First-principles data

Task: estimate the r2SCAN+rVV10 result for the tetragonal MgF2 (100)/cubic KCl (110) interface, coincidence cell 3.
Answer: work of separation per unit area 0.575 J m-2, shortest interfacial contact distance 2.52 angstrom and dipole potential step across the interface 1.32 eV